NH on amorphous Al₂O₃ with 7.2 OH/nm² (not dissociated, surface concentration 0.90E14 cm-2) was studied in ωB97M-V//r2SCAN+rVV10 (remark: not checked against measurements; one small patch, and a learned potential made the glass; the surface is metastable, as it has a lower form; at best metastable, as a reacted form is lower in r2SCAN+rVV10; a bond of the surface opens), where its ΔE_ads (negative means binding) equals -1.39 eV.
Within DFT-r2SCAN, a Be atom occupying an In lattice site in cubic In₂O₃ (6-coordinate In site, mean In–O bond length 2.19 Å, spin-only moments 2 μB (charge +1) and 1 μB (charge 0)) (remark: the same atoms are lower as another defect; from an extrapolated curve; such barriers missed their lab check, and real ones can be far lower) is found to have an activation barrier for capture of an electron at charge +1, Marcus model of 0.27 eV.
NiPdP in P6̄2m (geometry optimized at the r²SCAN level) was studied in LAK, where its a-axis ρ₀λ figure of merit in the constant-mean-free-path approximation equals 13.4 ×10⁻¹⁶ Ω m², its product of bulk resistivity and electron mean free path for current along c, with constant mean free path equals 12.4 ×10⁻¹⁶ Ω m² and its product of bulk resistivity and electron mean free path ρ_0λ (constant λ, conductivity averaged over directions) equals 13.0 ×10⁻¹⁶ Ω m².
Within transition-state theory on r2SCAN on r2SCAN+rVV10 geometries, one HF molecule in fluorosilicate glass (SiOF) with 7% F (modelled as Si36F8O68) (remark: not checked against measurements; the glass is a bond-switching model; may hold only below about 10^4 Pa; uncertain by an order of magnitude or more; a real film may be far more permeable; in some cells the gas only turns or shifts at the saddle) is found to have a common logarithm of the infinite-dilution permeability in mol m⁻¹ s⁻¹ Pa⁻¹ at T = 25 °C (median of 5 supercells) of -16.0.
A C atom (in a molecule with no bond to the surface; bonded to H, O and C) of intact adsorbed benzaldehyde on low-cristobalite SiO₂ (101) facet terminated by single silanols at 4.9/nm² (at a coverage of 0.61/nm²) was studied in HSE06 ΔSCF on r2SCAN+rVV10 geometries (remark: not checked against measurements; less sure, as electrons probably drifted into a level that the hole pulls down), where its core-level C 1s binding-energy shift (relative to C bonded to H, O and C in gaseous benzaldehyde) equals 0.29 eV.
aqueous acid attack by H₃O⁺ on cluster-modeled GaSb (Ga(OH)₂(H₂O)-SbH₂) with hydrolytic Ga-Sb bond rupture (3 extra explicit H2O, [etchant] = 1 M, hydrolysis pathway) was studied in PBE0-D3(BJ)/SMD//B3LYP-D4 (remark: this method missed its lab check; includes the metal's uptake of water; the metal may hold too few waters), where its relative Gibbs energy of the pre-reactive complex (25 °C, separated reactants as zero) equals -19.6 kJ/mol, its Gibbs energy of the first transition state relative to the separated reactants (3 H transfers, 25 °C) equals 68.4 kJ/mol, its Gibbs free energy of the intermediate (bond intact, no new ligand other than water on the metal) relative to the separated reactants at 25 °C equals 31.0 kJ/mol, its Gibbs energy of the second transition state relative to the separated reactants (Ga-O forms and Ga-Sb breaks, 25 °C) equals 49.3 kJ/mol and its G_rel of the product complex (25 °C, reference: infinitely separated reactants) equals 15.0 kJ/mol.
Within r2SCAN+rVV10, the band of the scissor of NH2 bonded to Si (4 modes per cell) at the reacting site before the step N-H* + HfCl4 → N-HfCl3* + HCl on (2×1)-reconstructed Si(100) surface with each dimer capped by one NH₂ and one H and all NH₂ on the same side of the row (1.2 nm² supercell) is found to have an intensity-weighted band centre (harmonic) of 1568 cm^-1 and a harmonic wavenumber ν̃ of the deuterated analogue (D instead of H) of 1162 cm^-1.
Within r2SCAN+rVV10//rev-vdW-DF2, the reaction of adsorbed Al(CH₃CH(CH₂)CH₃)3 with adsorbed NiCl₂ to give adsorbed Al(CH₃CH(CH₂)CH₃)3Cl and NiCl on the Al/Ni-terminated (110) surface of NiAl (remark: the same calculation in rev-vdW-DF2 missed its lab check; DFT didn't follow the whole path) is found to have an E_act vs. separately adsorbed reactants of 0.75 eV.